Simulation summary

hybrid DFT (HSE06) predicts that NbTaW [Imma] has an atomic volume of 18.0 Å³/atom.